Simulation summary

[G0W0@ωB97X-D3(BJ)//ωB97X-D3(BJ)] gaseous RhCl(CO)2, name: dicarbonylchlororhodium (remark: not checked against measurements): binding energy of occupied level 13 (counted from the highest, with levels of like energy grouped) = 23.7 eV, binding energy of occupied level 14 (counted from the highest, with levels of like energy grouped) = 35.9 eV
[G0W0@ωB97X-D3(BJ)//ωB97X-D3(BJ)] gaseous PtO3, name: platinum trioxide (remark: not checked against measurements): binding energy of occupied level 13 (counted from the highest, with levels of like energy grouped) = 18.0 eV, binding energy of occupied level 14 (counted from the highest, with levels of like energy grouped) = 29.7 eV, binding energy of occupied level 15 (counted from the highest, with levels of like energy grouped) = 30.8 eV, binding energy of occupied level 16 (counted from the highest, with levels of like energy grouped) = 31.5 eV
[G0W0@ωB97X-D3(BJ)//ωB97X-D3(BJ)] gaseous AlH2(NEtMe2), name: (ethyldimethylamine)dihydridoaluminium (remark: not checked against measurements): binding energy of occupied level 13 (counted from the highest, with levels of like energy grouped) = 15.0 eV, binding energy of occupied level 14 (counted from the highest, with levels of like energy grouped) = 15.7 eV, binding energy of occupied level 15 (counted from the highest, with levels of like energy grouped) = 16.5 eV, binding energy of occupied level 16 (counted from the highest, with levels of like energy grouped) = 17.2 eV, binding energy of occupied level 17 (counted from the highest, with levels of like energy grouped) = 17.6 eV, binding energy of occupied level 18 (counted from the highest, with levels of like energy grouped) = 20.3 eV
[G0W0@ωB97X-D3(BJ)//ωB97X-D3(BJ)] gaseous IrCp(chd), name: (1,3-cyclohexadiene)(cyclopentadienyl)iridium (remark: not checked against measurements): binding energy of occupied level 13 (counted from the highest, with levels of like energy grouped) = 15.1 eV, binding energy of occupied level 14 (counted from the highest, with levels of like energy grouped) = 16.2 eV, binding energy of occupied level 15 (counted from the highest, with levels of like energy grouped) = 16.8 eV, binding energy of occupied level 16 (counted from the highest, with levels of like energy grouped) = 17.7 eV, binding energy of occupied level 17 (counted from the highest, with levels of like energy grouped) = 18.1 eV, binding energy of occupied level 18 (counted from the highest, with levels of like energy grouped) = 19.2 eV
[G0W0@ωB97X-D3(BJ)//ωB97X-D3(BJ)] gaseous SiFI2, name: fluorodiiodosilyl radical (remark: not checked against measurements): binding energy of occupied level 13 (counted from the highest, with levels of like energy grouped) = 22.2 eV, binding energy of occupied level 14 (counted from the highest, with levels of like energy grouped) = 37.5 eV
[G0W0@ωB97X-D3(BJ)//ωB97X-D3(BJ)] gaseous W(CO)(PH3), name: carbonyl(phosphine)tungsten (remark: not checked against measurements): binding energy of occupied level 13 (counted from the highest, with levels of like energy grouped) = 13.9 eV, binding energy of occupied level 14 (counted from the highest, with levels of like energy grouped) = 14.1 eV, binding energy of occupied level 15 (counted from the highest, with levels of like energy grouped) = 14.5 eV, binding energy of occupied level 16 (counted from the highest, with levels of like energy grouped) = 14.5 eV, binding energy of occupied level 17 (counted from the highest, with levels of like energy grouped) = 16.9 eV, binding energy of occupied level 18 (counted from the highest, with levels of like energy grouped) = 21.3 eV
[G0W0@ωB97X-D3(BJ)//ωB97X-D3(BJ)] gaseous PH2(NEt2), name: (diethylamino)phosphine (remark: not checked against measurements): binding energy of occupied level 13 (counted from the highest, with levels of like energy grouped) = 20.8 eV, binding energy of occupied level 14 (counted from the highest, with levels of like energy grouped) = 20.9 eV, binding energy of occupied level 15 (counted from the highest, with levels of like energy grouped) = 23.3 eV, binding energy of occupied level 16 (counted from the highest, with levels of like energy grouped) = 24.5 eV, binding energy of occupied level 17 (counted from the highest, with levels of like energy grouped) = 28.1 eV
[G0W0@ωB97X-D3(BJ)//ωB97X-D3(BJ)] gaseous GaMe(O2CH), name: (formato)(methyl)gallium (remark: not checked against measurements): binding energy of occupied level 13 (counted from the highest, with levels of like energy grouped) = 22.3 eV, binding energy of occupied level 14 (counted from the highest, with levels of like energy grouped) = 26.3 eV, binding energy of occupied level 15 (counted from the highest, with levels of like energy grouped) = 30.8 eV, binding energy of occupied level 16 (counted from the highest, with levels of like energy grouped) = 33.9 eV
[G0W0@ωB97X-D3(BJ)//ωB97X-D3(BJ)] gaseous ZrCp2Cl2, name: dichlorobis(cyclopentadienyl)zirconium (remark: not checked against measurements): binding energy of occupied level 13 (counted from the highest, with levels of like energy grouped) = 23.0 eV, binding energy of occupied level 14 (counted from the highest, with levels of like energy grouped) = 23.1 eV, binding energy of occupied level 15 (counted from the highest, with levels of like energy grouped) = 27.4 eV, binding energy of occupied level 16 (counted from the highest, with levels of like energy grouped) = 37.0 eV
[G0W0@ωB97X-D3(BJ)//ωB97X-D3(BJ)] gaseous Si(OtBu), name: (tert-butoxo)silicon (remark: not checked against measurements): binding energy of occupied level 13 (counted from the highest, with levels of like energy grouped) = 16.8 eV, binding energy of occupied level 14 (counted from the highest, with levels of like energy grouped) = 19.4 eV, binding energy of occupied level 15 (counted from the highest, with levels of like energy grouped) = 22.8 eV, binding energy of occupied level 16 (counted from the highest, with levels of like energy grouped) = 25.4 eV, binding energy of occupied level 17 (counted from the highest, with levels of like energy grouped) = 30.9 eV
[G0W0@ωB97X-D3(BJ)//ωB97X-D3(BJ)] gaseous Rh(CO)(PMe3), name: carbonyl(trimethylphosphine)rhodium (remark: not checked against measurements): binding energy of occupied level 13 (counted from the highest, with levels of like energy grouped) = 15.1 eV, binding energy of occupied level 14 (counted from the highest, with levels of like energy grouped) = 15.3 eV, binding energy of occupied level 15 (counted from the highest, with levels of like energy grouped) = 15.7 eV, binding energy of occupied level 16 (counted from the highest, with levels of like energy grouped) = 18.1 eV, binding energy of occupied level 17 (counted from the highest, with levels of like energy grouped) = 18.3 eV, binding energy of occupied level 18 (counted from the highest, with levels of like energy grouped) = 22.9 eV
[G0W0@ωB97X-D3(BJ)//ωB97X-D3(BJ)] gaseous MoOCl, name: chlorooxomolybdenum (remark: not checked against measurements): binding energy of occupied level 13 (counted from the highest, with levels of like energy grouped) = 28.4 eV
[G0W0@ωB97X-D3(BJ)//ωB97X-D3(BJ)] gaseous WOBr4, name: tetrabromooxotungsten (remark: not checked against measurements): binding energy of occupied level 13 (counted from the highest, with levels of like energy grouped) = 29.7 eV
[G0W0@ωB97X-D3(BJ)//ωB97X-D3(BJ)] gaseous Ti(NMe2)2(OH)2, name: bis(dimethylamido)dihydroxotitanium (remark: not checked against measurements): binding energy of occupied level 13 (counted from the highest, with levels of like energy grouped) = 16.0 eV, binding energy of occupied level 14 (counted from the highest, with levels of like energy grouped) = 19.8 eV, binding energy of occupied level 15 (counted from the highest, with levels of like energy grouped) = 22.8 eV, binding energy of occupied level 16 (counted from the highest, with levels of like energy grouped) = 27.0 eV, binding energy of occupied level 17 (counted from the highest, with levels of like energy grouped) = 29.5 eV
[G0W0@ωB97X-D3(BJ)//ωB97X-D3(BJ)] gaseous WO2(NMe2)2, name: bis(dimethylamido)dioxotungsten (remark: not checked against measurements): binding energy of occupied level 13 (counted from the highest, with levels of like energy grouped) = 15.8 eV, binding energy of occupied level 14 (counted from the highest, with levels of like energy grouped) = 16.0 eV, binding energy of occupied level 15 (counted from the highest, with levels of like energy grouped) = 16.4 eV, binding energy of occupied level 16 (counted from the highest, with levels of like energy grouped) = 20.6 eV, binding energy of occupied level 17 (counted from the highest, with levels of like energy grouped) = 23.4 eV, binding energy of occupied level 18 (counted from the highest, with levels of like energy grouped) = 27.0 eV
[G0W0@ωB97X-D3(BJ)//ωB97X-D3(BJ)] gaseous Fe(CO)3(CNMe), name: tricarbonyl(methyl isocyanide)iron (remark: not checked against measurements; a ground state's spin is unsure): binding energy of occupied level 13 (counted from the highest, with levels of like energy grouped) = 15.6 eV, binding energy of occupied level 14 (counted from the highest, with levels of like energy grouped) = 17.2 eV, binding energy of occupied level 15 (counted from the highest, with levels of like energy grouped) = 18.0 eV, binding energy of occupied level 16 (counted from the highest, with levels of like energy grouped) = 18.5 eV, binding energy of occupied level 17 (counted from the highest, with levels of like energy grouped) = 19.3 eV, binding energy of occupied level 18 (counted from the highest, with levels of like energy grouped) = 25.8 eV
[G0W0@ωB97X-D3(BJ)//ωB97X-D3(BJ)] gaseous SiEt(NMe2), name: (dimethylamido)(ethyl)silicon (remark: not checked against measurements): binding energy of occupied level 13 (counted from the highest, with levels of like energy grouped) = 20.1 eV, binding energy of occupied level 14 (counted from the highest, with levels of like energy grouped) = 20.9 eV, binding energy of occupied level 15 (counted from the highest, with levels of like energy grouped) = 23.1 eV, binding energy of occupied level 16 (counted from the highest, with levels of like energy grouped) = 23.9 eV, binding energy of occupied level 17 (counted from the highest, with levels of like energy grouped) = 27.9 eV
[G0W0@ωB97X-D3(BJ)//ωB97X-D3(BJ)] gaseous HfEtCl3, name: trichloro(ethyl)hafnium (remark: not checked against measurements): binding energy of occupied level 13 (counted from the highest, with levels of like energy grouped) = 24.8 eV
[G0W0@ωB97X-D3(BJ)//ωB97X-D3(BJ)] gaseous Si(NiPr2), name: (diisopropylamido)silicon (remark: not checked against measurements): binding energy of occupied level 13 (counted from the highest, with levels of like energy grouped) = 16.0 eV, binding energy of occupied level 14 (counted from the highest, with levels of like energy grouped) = 16.8 eV, binding energy of occupied level 15 (counted from the highest, with levels of like energy grouped) = 18.8 eV, binding energy of occupied level 16 (counted from the highest, with levels of like energy grouped) = 20.0 eV, binding energy of occupied level 17 (counted from the highest, with levels of like energy grouped) = 22.5 eV, binding energy of occupied level 18 (counted from the highest, with levels of like energy grouped) = 23.5 eV